First-principles data

Calculations on HfWCN [Pmn21] with revPBE yield a density of states within about 0.2 eV of the Fermi level of 0.649 states/eV per atom.

Calculations on Zn2As2O7 [C2/m] with DFT-r2SCAN yield an electron effective mass of 0.31 m_e.

With DFT-PBE, we obtain for Co11Pd3 [P3m1, trigonal] a magnetic moment of 1.38 μB/atom.

Calculations on Ta3V7C6 [P-62m] with SCAN yield a density of states within about 0.4 eV of the Fermi level of 0.496 states/eV per atom.

With PBE0@PBE, we obtain for Ga3PAs2 [Imm2, orthorhombic] a calculated smallest direct gap of 1.971 eV.

With RPBE, we obtain for TaNb2VO10 [Pm, monoclinic] an electron effective mass of 2.19 m_e.

Calculations on Al5P4As [Imm2, orthorhombic] with PBE+D3(BJ) yield a hole mass (harmonic mean over directions) of 0.441 m_e.

With MS2, we obtain for a 2D sheet of tantalum disulfide (TaS2) a work function of 5.15 eV.

With DFT-PBEsol, we obtain for RuIrCu4Al6 [P2/m] a density of 7.012 g/cm³, a mean distance to the nearest neighbour of 2.495 Å, a lattice constant a of 4.978 Å, a lattice constant b of 4.695 Å, a lattice constant c of 7.187 Å and a β of the conventional cell of 90.02 °.

With vdW-DF-C09, we obtain for Li2AgIn [F-43m, cubic] a formation energy of -0.27 eV/atom.

Calculations on rutile tin dioxide [P42/mnm, tetragonal] with DFT (LDA) (remark: doubtful) yield a static dielectric constant of 11.8. In experiments on it, the static permittivity is 14 (cassiterite, natural mineral grains).

Calculations on WReO6 [P4/mmm] (+3% biaxial strain in the (110) plane) with PET-MAD-S 1.6 (machine-learned potential) yield an energy relative to the unstrained cell of 30.48 meV/atom and a mean in-plane stress, positive in tension of 11.79 GPa.